Computed values

Formula	Symmetry	Case	Functional	Remark	Energy of formation [eV/atom]
trigonal AlGeS₃	P3̄1m	-	r²SCAN+D3(BJ)	-	-0.81
tetragonal FeCo₅Au₂N₂	I4/mmm	-	DFT (LDA)	doubtful: it includes the strain energy of another functional's geometry	-0.19
Co2N	Pnnm	-	MACE-MPA-0 (machine-learned potential)	-	0.04
Rb3K2LiBi2	R-3m	-	AM05	doubtful: it includes the strain energy of another functional's geometry	-0.35
tetragonal MgBeSi₂As₄	I4̄	-	MACE-MPA-0 (machine-learned potential)	-	-0.22
rhombohedral InB₄P₃Sb₂	R3m	-	DFT (LDA)	doubtful: it includes the strain energy of another functional's geometry	0.17
monoclinic NbZr₂Te₃SSe₂	Cm	-	rVV10	-	-0.94
monoclinic Zr₄NiIrGe₂Si₂	Cm	-	PET-OMat-S (machine-learned potential)	-	-0.91
In3AlN2As2	Pmm2	-	LAK	doubtful: it includes the strain energy of another functional's geometry	-0.18
monoclinic In₄AsSb₃	Pc	-	DFT (PBEsol)	-	-0.09
Ti3RuZn2	P4/mmm	-	DFT (PBEsol)	-	-0.39
InSbS2	P4/mmm	-	MACE-MPA-0 (machine-learned potential)	-	-0.18
tetragonal Au₂CdZn	P4/mmm	started as P4/mmm	SCAN	doubtful: it includes the strain energy of another functional's geometry	-0.26
monoclinic MgSn₂Br₆	C2/m	-	hybrid DFT (HSE06)	doubtful: it includes the strain energy of another functional's geometry	-1.12
tetragonal YPt₃Ge	P4mm	-	r²SCAN+rVV10	-	-0.99
trigonal CoAu₃Ta₄	P3̄m1	-	PET-OMat-S (machine-learned potential)	-	0.45